With r2SCAN meta-GGA, we obtain for ZrNiAl-type LaPdSn (+3% uniaxial strain parallel to [112̄0]) a theoretical band gap of 0.00 eV.

Calculations on Rb₂YScSe₄ [P2/m, monoclinic] (-1.2% uniaxial strain parallel to [001]) with DD-r²SCANH yield a theoretical band gap of 3.13 eV.